According to r²SCAN, CrFeIr2 (P4/mmm) has a D(EF) of 0.49 per eV per atom. At the r2SCAN + SOC level, In3HfF9 (Cc) shows an Eg (r2SCAN+SOC) of 2.45 eV. According to r2SCAN+rVV10, K2ThSnS4 (P2/m) has an E_above_hull of 34 meV per atom, a crystal binding energy relative to isolated atoms of 4.58 eV per atom, a calculated density of 4.19 g/cm^3 and an E_form (SOC) of -1.582 eV per atom. At the r²SCAN level, Sr2MgPt4Sn3 (P-4m2) shows a bare conduction-electron plasma energy Ep of 4.46 eV, a minimum unscreened plasma energy over polarizations of 3.73 eV, a lowest plasmon frequency of 11.99 eV, a −ε1/ε2 at 633 nm of 0.62, a fraction of incident sunlight absorbed by an opaque specimen of 37 % and a visible light transmittance of a 10 nm film of 39 %. According to HSE06, La2CoHfO6 (P2_1/c) has a magnitude of the largest Co magnetic moment within atomic spheres of 2.65 μ_B. At the r2SCAN+rVV10 level, LiBa2GaSe4 (P21/m) shows a formation energy from the elements of -1.73 eV per atom. At the r2SCAN+U+rVV10 level, Ag3MoBr2Cl6 (C2/m) shows a 3p orbital population per Cl atom (occupied states) of 5.4 and a band center ε_3p − EF of occupied Cl states of -2.84 eV. According to r2SCAN+rVV10, Rb2ZnNp2S6 (C2/m) has an E_above_hull of 88 meV per atom, a crystal binding energy relative to isolated atoms of 4.42 eV per atom, a calculated density of 4.77 g/cm^3 and an E_form (SOC) of -1.540 eV per atom. At the r2SCAN+U+rVV10 level, BiCu2Cl6 (C2) shows a closest Cu–Cl contact distance of 2.16 Å and a closest Bi–Cl contact distance of 2.62 Å. At the r2SCAN+rVV10 level, K(NH3)2Br (C2/c) shows a mh* (∥ b) of 3.6 m0, a m* of holes at 13° from the normal to (001) of 7.3 m0 and a hole band mass in a direction inclined at 13° to [100] of 9.8 m0. At the HSE06 level, AgZnTe2 (I-42d) shows a calculated bandgap energy of 0.00 eV. At the r²SCAN level, Ba16Rh3Au5 (Cm) shows a Ba-5d N(EF) per eV per Ba atom of 0.63, a Rh-4d N(EF) per eV per Rh atom of 0.086 and an Au-5d N(EF) per eV per Au atom of 0.016.